| formula | space group | functional | remark | mixing energy relative to PbS and SnS in the Fm3̄m structure [meV/atom] |
|---|---|---|---|---|
| Sn₃PbS₄ | Pm3̄m, no. 221 | SevenNet-0 (machine-learned potential) | doubtful: the cell and its end members may not have kept one structure | 1.112 |